Calculated properties

non-crystalline InGaZnO4, O atom (bonded to 1 In, 1 Ga and 1 Zn; 1.58 Å from the defect) at interstitial H (charge -1; as a hydroxyl; nearest metals Zn at 2.2 Å, Ga at 2.2 Å, Ga at 2.6 Å, Zn at 2.8 Å and In at 3.1 Å) by HSE06 on r2SCAN geometries (remark: such values missed their lab check; a learned potential made the glass; metals trap two of the electrons, and in HSE06 such forms are almost never as stable as charge +1; includes a lasting rearrangement of the glass) => ¹⁷O quadrupolar coupling constant C_Q 4.28 MHz
Mn(EtCp)2 adsorbed on α-cristobalite SiO2(101) with 4.9 single silanols per nm², non-dissociative adsorption, θ = 0.61 nm⁻² by r2SCAN+rVV10 (remark: this method missed its lab check) => ΔE_ads (negative means binding) -1.02 eV
the reaction cyclo[C(CHCH)CHCHCHCH]* + O* → cyclo[C(CHC)CHCHCHCH]* + OH* on Ru(10-11) by r2SCAN+rVV10//rev-vdW-DF2 (remark: not checked against measurements) => reaction energy with each species adsorbed separately 0.13 eV
baddeleyite-type HfO2, silver-on-hafnium substitution (AgHf), charge -1, atom: Ag with 4 O at 1.96 to 2.04 Å, part of the defect by DFT (r2SCAN) => net Bader charge on Ag in the ground state 1.20 e